| formula | case | theory | remark | ionisation energy [eV] |
|---|---|---|---|---|
| HfSSe | 2D slab, +1% biaxial strain in its plane | WC | doubtful | 5.72 |
| MoSe2 | sheet, +3% biaxial strain in its plane | DFT (PBE) | - | 5.40 |
| In3GaTe2Se2 | 2D slab | HSE06 hybrid DFT | doubtful | 6.09 |
| ZrSSe | sheet | DFT (PBE) | - | 5.77 |
| GeSnO2 | 2D slab | DFT-LDA | - | 5.38 |
| SnSe2 | 2D slab, on the lattice of SnS2 | DFT (PBEsol) | - | 5.49 |
| Ge2PBr | sheet | DFT (PBEsol) | - | 5.53 |
| GeSb2Se2Te2 | 2D slab | r²SCAN+rVV10 | doubtful | 5.92 |
| HfPt2SSe5 | sheet, -1% uniaxial strain along a shortest lattice vector | HSE06@PBE | doubtful | 5.94 |
| Bi5SbSeTe8 | 2D slab | revPBE+D3(BJ) | - | 5.22 |
| Sb6SSe2Te6 | sheet | DFT (PBE) | doubtful | 4.99 |
| WS2 | sheet | DFT (PBEsol) | - | 5.74 |
| GaN | 2D slab | DFT-LDA | - | 5.63 |
| TlI | 2D slab, +2% biaxial strain in its plane | DFT (PBEsol) | - | 5.33 |
| ZnBi2Te4 | 2D slab, +1.2% biaxial strain in its plane | DFT (PBE) | - | 5.18 |
| Cd2ClBr3 | 2D slab | DFT (PBE) | - | 7.33 |
| CdSeMoO6 | 2D slab | HSE06@PBE | - | 9.66 |
| HgSbSeS2 | 2D slab, +1.6% biaxial strain in its plane | HSE06@PBE | - | 6.50 |
| MoS2 | sheet, +3% uniaxial strain along a shortest lattice vector | r2SCAN meta-GGA | - | 6.01 |
| Hf3S5Se | 2D slab | r2SCAN meta-GGA | - | 6.44 |
| Hg3AsSe4I | 2D slab, +1% biaxial strain in its plane | HSE06@PBE | doubtful | 6.26 |
| SnGeSb4Te8 | sheet | DFT (PBE) | doubtful: the k-points may have missed a band edge, or a crossing of bands | 5.08 |
| BiSbSeTe2 | 2D slab | DFT (PBEsol) | - | 5.12 |
| Cd2AsBr | 2D slab, +1.6% uniaxial strain in its plane, at right angles to a shortest lattice vector | r2SCAN meta-GGA | doubtful: the result may owe much to the strain of another method's geometry | 4.51 |